Computed values

HSE predicts that a P-site vacancy close to the Al<sub>2</sub>O<sub>3</sub>/InP(001) interface (In-terminated substrate) (1.9 Å into the InP from interface 2, the lower cation-terminated (001) face of InP against Al2O3, at a site bonded to 4 In) (remark: one site in one model; one charge is only metastable; this method missed its lab check; includes rebonding) has an ε<sub>vert</sub>(-3→-2) − E<sub>VBM</sub>(InP) of 1.36 eV, an E<sub>relax</sub> after vertical transition (-3 → -2) of 0.40 eV and a configuration coordinate displacement ΔQ for the -2/-3 transition of 6.4 amu^½ Å.